First-principles data

Q: What does r²SCAN give for hexagonal GaTa4SiC2 (P-6m2)?
A: The B_0 is 220 GPa.

Task: estimate the r²SCAN result for tetragonal GaAuMg4 (P4/mmm).
Answer: B_0 52 GPa

Q: What does r2SCAN+rVV10 give for triclinic C7H7Cl2NO2S (P-1)?
A: The B_0 is 13 GPa.

Q: What does r²SCAN give for rock-salt ZrP?
A: The B_0 is 142 GPa.

Task: estimate the r²SCAN result for Zr3GeO8 (I-42m).
Answer: B_0 219 GPa

Q: What does r²SCAN give for tetragonal Ag2SiAs2 (I-42d)?
A: The B_0 is 78 GPa.

Q: What does r²SCAN give for monoclinic In5Cu2Mg4 (P2/m)?
A: The B_0 is 54 GPa.

Task: estimate the r²SCAN result for orthorhombic ZnAuCa2 (Amm2).
Answer: B_0 43 GPa

Task: estimate the r²SCAN result for triclinic Y2CuS2O14Te2 (P-1).
Answer: B_0 59 GPa

Task: estimate the r²SCAN result for tetragonal AlNi2Ti2 (P42/mnm).
Answer: B_0 163 GPa

Q: What does r²SCAN give for tetragonal Fe2MoTa3 (P4/mmm)?
A: The B_0 is 219 GPa.

Q: What does r²SCAN give for tetragonal MnLaSiN (P4/nmm)?
A: The B_0 is 106 GPa.

Task: estimate the r²SCAN result for trigonal SnBa3Ge2O8 (P-3m1).
Answer: B_0 75 GPa

Task: estimate the r²SCAN result for LaAl(BO3)2 (R-3).
Answer: B_0 164 GPa

Task: estimate the r2SCAN+rVV10 result for Sr2AgAuSb2 (P-6m2).
Answer: B_0 53 GPa

Q: What does r²SCAN give for tetragonal AlZnYCa (P4mm)?
A: The B_0 is 49 GPa.

Task: estimate the r2SCAN+rVV10 result for monoclinic Y6Sb2AsSe3 (C2/m).
Answer: B_0 76 GPa

Task: estimate the r²SCAN result for rhombohedral BiAu4Ca3 (R-3m).
Answer: B_0 56 GPa

Q: What does r2SCAN+rVV10 give for tetragonal Sc2Sr3O5Br2 (I4/mmm)?
A: The B_0 is 65 GPa.

Task: estimate the r²SCAN result for tetragonal GaRh2LaSi (P4/nmm).
Answer: B_0 140 GPa

Task: estimate the r2SCAN+U result for monoclinic Co3La2SrO9 (C2/c).
Answer: B_0 156 GPa

Q: What does r2SCAN+U give for rhombohedral MoSc3O6 (R-3)?
A: The B_0 is 185 GPa.

Q: What does r²SCAN give for CoNi2Rh (Ama2)?
A: The B_0 is 228 GPa.

Task: estimate the r²SCAN result for monoclinic Au4Ag2La3 (C2/m).
Answer: B_0 74 GPa